DFT results

crystal & case & theory & remark & segregation energy from the same sort of site in bulk NiSi (negative if bound) at the most stable site [eV] \\
\hline
Cl replacing Ni at a (111) twin boundary in NiSi (MnP-type) & solute coverage 0.88 atoms/nm² & DFT (PBEsol) & not checked against measurements & -1.76 \\